Calculated properties

- Sn2SSe, sheet, on the lattice of Ge2SSe: DFT-LDA conduction band minimum below the vacuum level 3.29 eV
- Sc5Al2N7 (space group I-4m2, tetragonal): MACE-MPA-0 (machine-learned potential) frequency of the lowest Γ-point optical mode (negative values denote imaginary frequencies) 88.88 cm-1